N12 gives CdCoF5 (Immm) (no spin) an average volume per atom of 13.2 Å³ per atom.

DFT-PBEsol gives Au7In2Ga2 (#12) (-0.5% biaxial strain in the (001) plane) a distance from Ga to its farthest first-shell neighbor of 2.726 Å and a strain along the (001) plane normal of 0.766 %.

HSE06+D3 gives In4Ga2Se5S (#156) (remark: doubtful: the cell may not be fully relaxed) a conduction-band effective mass of 0.15 m0.

DFT-HSE06 gives In5Ga3P4As4 (Cm) an a-axis lattice constant of 13.56 Å, a unit-cell parameter b of 8.200 Å, a unit-cell edge length c of 9.851 Å, a ρ_calc of 5.042 g/cm^3, an avg. NN distance rNN of 2.469 Å and an angle β between the conventional lattice vectors a and c of 133.5 deg.

HSE06+D3(BJ) predicts that Nb2Sn3S10 (#12) (+1.5% shear strain between [010] and [100]) (remark: doubtful: the cells may differ in a second way, such as a distortion that only some of them made, so their differences needn't come from the stated change) has a computed band gap of 0.76 eV.

PBEsol+SOC gives AgHoO2 (#166) (remark: not the ground state; doubtful: the gap is so narrow that the bands may be crossed or inverted) a computed band gap of 0.03 eV.

MACE-MPA-0 (machine-learned potential) predicts that Gd2CoAl4Ge2 (#139) has a ΔHf of -0.66 eV atom⁻¹.

DFT-HSE06 gives AuAgCl5 (#12) (remark: doubtful: the cells may differ in a second way, such as a distortion that only some of them made, so their differences needn't come from the stated change) a D(E) averaged from about 0.2 eV below to about 0.2 eV above EF of 0.070 states/eV per atom.